Calculations on platinum substituting for barium in rhombohedral barium metatitanate with hybrid DFT (HSE06) (remark: this charge state isn't settled) yield a nearest-neighbor Pt-O distance (charge state +1) of 1.93 Å, a displacement of Pt from the lattice site in charge state +1 of 1.42 Å, a nearest-neighbor Pt-O distance (charge state 0) of 2.03 Å and a displacement of Pt from the lattice site in charge state 0 of 1.56 Å.
With hybrid DFT (HSE06), we obtain for platinum substituting for niobium in ferroelectric lithium metaniobate (remark: this charge state isn't settled) a nearest-neighbor Pt-O distance (charge state +1) of 1.89 Å, a displacement of Pt from the lattice site in charge state +1 of 0.17 Å, a nearest-neighbor Pt-O distance (charge state 0) of 1.89 Å, a displacement of Pt from the lattice site in charge state 0 of 0.17 Å, a nearest-neighbor Pt-O distance (charge state -1) of 1.99 Å and a displacement of Pt from the lattice site in charge state -1 of 0.17 Å.
With DD-RSH-CAM, we obtain for Pt on Al's site in MgAl2O4 spinel in Fd-3m (remark: this charge state isn't settled) a nearest-neighbor Pt-O distance (charge state 0) of 2.01 Å, a displacement of Pt from the lattice site in charge state 0 of 0.00 Å, a nearest-neighbor Pt-O distance (charge state -1) of 2.02 Å, a displacement of Pt from the lattice site in charge state -1 of 0.00 Å, a nearest-neighbor Pt-O distance (charge state -2) of 2.18 Å and a displacement of Pt from the lattice site in charge state -2 of 0.01 Å.
With hybrid DFT (HSE06), we obtain for platinum substituting for yttrium in rhombohedral yttrium oxide fluoride in R-3m a nearest-neighbor Pt-O distance (charge state 0) of 1.89 Å, a displacement of Pt from the lattice site in charge state 0 of 1.08 Å, a nearest-neighbor Pt-O distance (charge state -1) of 1.97 Å, a displacement of Pt from the lattice site in charge state -1 of 1.14 Å, a nearest-neighbor Pt-O distance (charge state -3) of 2.01 Å and a displacement of Pt from the lattice site in charge state -3 of 1.16 Å.